HISS+SOC gives the (0 0 1) face of niobium nitride Nb3N in #62 (8.1 Å film) a work function of 3.39 eV.
HSE predicts that a (110) film of TaPt (about 9 Å thick ({11-22} on the underlying hexagonal axes), with Ni for the outermost Pt) has a work function of 4.29 eV.
v2-sregTM gives the (0 1 0) face of intermetallic WMoIrAg in #25 (11.2 Å film) a work function of 5.01 eV.
r2SCAN+SOC gives the (0 1 0) face of intermetallic TaW2Mo in #44 (4.5 Å film) a work function of 4.59 eV.
r2SCAN+D3(BJ) predicts that a nanosheet of lutetium tin chloride Lu2SnCl2 in #164 (2 layers) has a work function of 3.47 eV.
HSEsol gives the (1 0 1) face of intermetallic IrPtSn4 in #123 (14.8 Å film) a work function of 4.41 eV.
rVV10 predicts that a nanosheet of HfSbS4 in #12 (1 layer) (remark: doubtful) has a work function of 6.16 eV.
r²SCAN gives the (1 1 0) face of intermetallic Ag2In3Bi in #42 (4.9 Å film) (remark: doubtful) a work function of 4.35 eV.
HSE gives the (1 1 0) face of intermetallic AuZn2Ga in #123 (12.3 Å film) a work function of 4.29 eV.
r2SCAN+SOC predicts that the (110) surface of BaMg3 in Fm-3m (5.5 Å film) has a work function of 2.48 eV.
r2SCAN+SOC predicts that the (11-20) face of lutetium platinum phosphide LuPtP in #187 (4.1 Å film) has a work function of 4.12 eV.
vdW-DF2 predicts that the (1 0 0) face of hafnium chromium silicide HfCrSi in #62 (13.3 Å film) has a work function of 3.86 eV.
GGA-PBEsol gives the (0 1 0) face of Ga in #63 (12.0 Å film) a work function of 4.38 eV. In experiments on Ga (Cmce), the work function is 4.12 eV (photoelectric).
GGA-PBEsol gives a neutral Lu vacancy (V(Lu)) in a sheet of LuH2Br (32-atom cell) (remark: doubtful) a work function of 6.37 eV.
HSE12 predicts that the (10-10) face of intermetallic Ba2Pt4InSn in #164 (12.0 Å film) has a work function of 3.40 eV.
r²SCAN gives the (1 1 0) face of ruthenium boride RuB in #109 (5.0 Å film) a work function of 4.64 eV.